Computed values

## clean rutile TiO2(110) surface, reaction Ti* + H(Me2amd)(g) → Ti(Me2amd)* + H* (on O) (Me2amd = N,N'-dimethylacetamidinate) at a top Ti atom (originally bonded to 5 O), lateral cell area of 1.15 nm²
HSE06-D3(BJ)//r2SCAN+rVV10 results
remark: not checked against measurements; sensitive to the slab's thickness
ligand-uptake reaction energy: -2.39 eV

## V_O defect in the interface region of a-Al2O3 on a-SiO2, site in the amorphous SiO2 film, 1.7 Å off interface 1, CN = 2 (Si)
HSE06 hybrid DFT results
remark: one site in one model; this method missed its lab check
Fermi contact coupling of 29Si at the atom carrying the most spin, charge state +1: -1352.4 MHz

## a-In–Ga–Zn–O with cation ratio In:Ga:Zn = 1:4:1, O atom (bonded to 1 In and 2 Ga; 3.91 Å from the defect) at interstitial H (charge -1; as a hydroxyl; nearest metals Ga at 2.4 Å, Zn at 2.6 Å, In at 2.8 Å, In at 2.9 Å and Ga at 3.2 Å)
r2SCAN meta-GGA results
remark: not checked against measurements; a learned potential made the glass; metals trap two of the electrons, and in HSE06 such forms are almost never as stable as charge +1; without the cell's charged background, about 0.2 eV higher per unit of positive charge; with the core hole its sign may differ
initial-state O 1s binding energy relative to the average for oxygen in the defect-free film: -0.84 eV
ΔEB(O 1s, initial state) with respect to the same site in the defect-free cell: -0.61 eV

## borophosphosilicate glass (Si28B6P4O75, B:P:Si = 3:2:14), one Ar atom, lowest-energy solute site in one amorphous cell, centred 3.01 Å from the nearest atom of the solute-free host, minimum solute–host separation r(Ar–O) = 3.09 Å
PBE0-D3(BJ) on r2SCAN+rVV10 geometries results
remark: not checked against measurements; the glass is a bond-switching model
energy of solution from the gas phase (negative if energetically favourable): -0.18 eV

## zinc blende Ge0.5Si0.5 in F-43m, no. 216, selenium on the germanium site (Se_{Ge}), ordered configuration, +1 charge state, spin moment 1 μB, carrier scattering excluded
PBEsol (partly with r2SCAN force constants) + T-matrix and Boltzmann transport results
remark: the same calculation in r2SCAN missed its lab check on dopants that give free carriers; leaves out scattering by the defect's spin or reorientation; from a small supercell, whose images affect the defect strongly; the real, disordered material conducts heat much less well
lattice heat conductivity for 1 × 10¹⁷ defects per cubic centimetre at 300 K: 108 W m-1 K-1
300 K lattice thermal conductivity at a defect density of 1E18 cm-3: 105 W m-1 K-1
κL at 300 K with 1 × 10¹⁹ defects/cm³: 87.0 W m-1 K-1
phonon thermal conductivity at 300 K and a defect density of 1 × 10²⁰ cm⁻³: 47.0 W m-1 K-1
phonon thermal conductivity at 300 K and a defect density of 1 × 10²¹ cm⁻³: 16.7 W m-1 K-1

## hydroxylated monoclinic ZrO2(-111), with 4.5 bridging OH per nm², O atom (in HO2; bonded to H and O, and to Zr of the surface; donating an H bond to O) of reacted H2O2 (split into HO2 (on Zr) and H (on O)), coverage 0.75 per nm²
r2SCAN ΔSCF on r2SCAN+rVV10 geometries results
remark: its lab check passed, but had no case like this; other products may be lower
ΔBE_initial(O 1s) vs. substrate peak: 2.64 eV

## an isolated pair of neutral Ni and Hg atoms, lowest electronic state found, spin-unrestricted
scalar-relativistic MP2 results
remark: less sure, as one determinant describes the pair poorly; unlike r2SCAN's
number of unpaired electrons (nα − nβ) at r = 1.8 Å: 2

## (111) surface of silicon with every outermost atom terminated by a single hydrogen atom, etch step (*Si)SiH2F + HF(g) + H2O(g) → *SiH + H2O(g) + SiH2F2(g) (HF breaking the last Si-Si back bond, with H2O as the proton's relay), periodic slab with a lateral area of 1.15 nm²
HSE06-D3(BJ)//r2SCAN+rVV10 with a CCSD(T) cluster correction results
remark: r2SCAN+rVV10 missed its lab check on barriers
intrinsic activation barrier (referenced to the adsorbed reactants): 1.20 eV
energy of the transition state with respect to the infinitely separated reactants: 0.51 eV
reverse barrier height measured from the adsorbed product state: 2.20 eV

## a-In–Ga–Zn–O with cation ratio In:Ga:Zn = 1:1:2, O atom (bonded to 1 In and 2 Ga; 3.38 Å from the defect) at interstitial H (charge -1; as a hydroxyl; nearest metals Ga at 2.4 Å, In at 2.7 Å, In at 2.8 Å, Zn at 3.0 Å and In at 3.0 Å)
r2SCAN meta-GGA results
remark: not checked against measurements; a learned potential made the glass; it may ionize in a larger cell; metals trap two of the electrons, and in HSE06 such forms are almost never as stable as charge +1; includes a lasting rearrangement of the glass; without the cell's charged background, about 0.2 eV higher per unit of positive charge; with the core hole its sign may differ
initial-state O 1s binding energy relative to the average for oxygen in the defect-free film: 0.32 eV
ΔEB(O 1s, initial state) with respect to the same site in the defect-free cell: -0.07 eV

## 4H-carborundum, oxygen–nitrogen complex (O_{C}–N_{C}), 4H polytype, charge 0, spin 1/2, on the hexagonal site of C and the quasi-cubic site of C, about Cs symmetry, nucleus: Si with 2 C at 1.87 Å and 1 Si at 2.47 Å, with the most spin
HSE06 hybrid DFT results
remark: this charge is never the stable one; the isotropic part lacks core polarization
²⁹Si principal hyperfine coupling constant (smallest in magnitude): -620 MHz
²⁹Si A-tensor principal component of second-largest magnitude: -621 MHz
²⁹Si A-tensor eigenvalue of greatest magnitude: -798 MHz

## a single Ag adatom on bare AlN(10-10)
rev-vdW-DF2 results
remark: the same calculation in r2SCAN+rVV10 missed its lab check on metal adatoms
adatom adsorption energy E_ads (gas-phase atom as zero, negative if bound): -1.438 eV

## thermal ALD of Mo on Mo(110) from MoO2Cl2, then NH3, then H2, doses: 10 Pa for 2 s then 100 Pa for 10 s then 100 Pa for 10 s, with 5 s purges
a mean-field microkinetic model on rev-vdW-DF2 (worse than guessing on published processes) results
remark: this model missed its lab check; saturation is unsure, as dense layers rebuild the surface; no growth of Mo, with solid MoN favoured; that may be false, as this functional puts deposition too far uphill
net growth per cycle of molybdenum at a deposition temperature of 200 °C: 0.00 atoms/nm²
net growth per cycle of molybdenum at a deposition temperature of 300 °C: 0.00 atoms/nm²